Simulation summary

Formula & Space group & Method & E$_{form}$ [eV/atom] \\
\hline
Cs$_2$H$_6$TeO$_6$Cl$_2$ & P2$_1$/c & r²SCAN & -1.32 \\
LuB$_2$C$_2$ & P4/mbm & r²SCAN & -0.48 \\